Simulation summary

Q: What does PET-OMAD-S (machine-learned potential) give for BCu₂Se₃ (Cmc2₁)?
A: The heat of formation is -0.13 eV per atom.

Task: estimate the SevenNet-l3i5 (machine-learned potential) result for Al₄O₁₂Ti₂Zr (R3̄).
Answer: heat of formation -3.03 eV per atom

Q: What does PET-OMat-S (machine-learned potential) give for CNb₂Se₂ (P3̄m1) (remark: doubtful: it includes the strain energy of another functional's geometry)?
A: The heat of formation is -0.77 eV per atom.

Task: estimate the r²SCAN result for AgCuS₂SiTe₂Zn (C2).
Answer: heat of formation -0.36 eV per atom

Q: What does LDA give for Ag₄CdGe₂Se₆Te₂Zn (Pm) (remark: doubtful: it includes the strain energy of another functional's geometry)?
A: The heat of formation is -0.08 eV per atom.

Task: estimate the GGA-PBEsol result for AuMn₄Rh₃Sb₄ (P4̄3m).
Answer: heat of formation -0.15 eV per atom

Q: What does GGA-PBEsol give for Nb₂Sn (I4/mmm)?
A: The heat of formation is -0.20 eV per atom.

Task: estimate the r2SCAN+rVV10 result for ZrTiGeSi3 (C2) (remark: doubtful: it includes the strain energy of another functional's geometry).
Answer: heat of formation -0.49 eV per atom

Task: estimate the SevenNet-l3i5+D3(BJ) (machine-learned potential) result for an isolated sheet of Bi₂OS₂ (C2/m) (1-layer-thick film).
Answer: heat of formation -0.58 eV per atom

Task: estimate the BEEF-vdW result for C₃Nb₂VW (R3m) (remark: doubtful: it includes the strain energy of another functional's geometry).
Answer: heat of formation -0.34 eV per atom

Task: estimate the r2SCAN+rVV10 result for Ag₅BaZn₂ (Immm) (remark: doubtful: it includes the strain energy of another functional's geometry).
Answer: heat of formation -0.07 eV per atom

Q: What does vdW-DF3-opt2 give for NbSbTi (I4mm) (remark: doubtful: it includes the strain energy of another functional's geometry)?
A: The heat of formation is -0.32 eV per atom.